LuSi (#63), anti-site disordering, long-range atomic order 0.75, ordered limit 1, random limit 0 by DFT (PBEsol) (remark: the lattice partly rebuilt itself on relaxing; a cell changed shape, which a film might not allow; not fully relaxed) -> typical Lu–Lu NN distance 3.30 angstrom, typical distance d(Lu–Si) to the closest Si atom 2.80 angstrom, typical Si–Si NN distance 2.43 angstrom